Calculated properties

crystal & space group & functional & remark & result \\
\hline
Mn12N5 & P-31m & r²SCAN & - & DOS at EF 0.44 per eV per atom \\
BaPdAu2In4 & R-3m & r²SCAN & - & formation energy from the elements -0.5 eV atom⁻¹ \\
Bi2O(PO4) & C2/c & r²SCAN & - & theoretical direct band gap with SOC 1.72 eV \\
FeRh2Ir9 & P4/mmm & r²SCAN & metallic, and in good metals electrons carry most of the heat & Pugh ratio (K/G) 1.69; longitudinal elastic wave velocity (vl) 5.53 km/s; speed of sound (transverse waves) 3.18 km/s; mean sound velocity vm 3.53 km/s; Debye temperature 437 K; κL,min 1.1 W/(m·K) \\
CsGaSnTe3 & Cmcm & r2SCAN+rVV10 & - & zz component of the Cs electric-field-gradient tensor in its principal axis system 3.31 ×10²¹ V/m²; EFG asymmetry parameter η at the Cs site 0.17; absolute value of eQV_zz/h at the cesium nucleus 0.274 MHz; position of the highest-frequency peak in the cesium NQR spectrum 0.059 MHz; zz component of the Ga electric-field-gradient tensor in its principal axis system -5.28 ×10²¹ V/m²; EFG asymmetry parameter η at the Ga site 0.40 \\
LaAu6In2 & Immm & r²SCAN & - & absolute value of eQV_zz/h at the indium nucleus 195 MHz; position of the highest-frequency peak in the indium NQR spectrum 30.7 MHz \\
Ti3NiSi3 & C2/m & r²SCAN & - & ⟨V_Bader⟩(Ti) 10.6 Å^3; ⟨V_Bader⟩(Ni) 14.1 Å^3; ⟨V_Bader⟩(Si) 17.7 Å^3 \\
chalcopyrite AgAlSe2 & - & r²SCAN & - & average QTAIM charge of Ag 0.35 e; average QTAIM charge of Al 2.23 e; average QTAIM charge of Se -1.29 e \\